First-principles data

1. interstitial O near the a-HfO2/a-Al2O3 interface, 5.1 Å from interface 2 in a-Al2O3, bonded to 2 O for q = +2 and to 3 Al for q = -2: HISS (remark: one site in one model; shallow levels aren't counted; includes a wider rearrangement of the stack; the defect moves or rebonds away from this site; its depth differs with its charge) stable charge with the Fermi level at the VBM of amorphous HfO2 2 e, stable charge with the Fermi level at the CBM of amorphous HfO2 -2 e
2. interstitial O near the a-HfO2/a-SiO2 interface, 6.0 Å from interface 1 in a-HfO2, bonded to 2 O for q = +2 and to 3 Hf for q = -2: r2SCAN meta-GGA (remark: one site in one model; shallow levels aren't counted; includes a wider rearrangement of the stack; the defect moves or rebonds away from this site; its depth differs with its charge) stable charge with the Fermi level at the VBM of amorphous HfO2 2 e, stable charge with the Fermi level at the CBM of amorphous HfO2 -2 e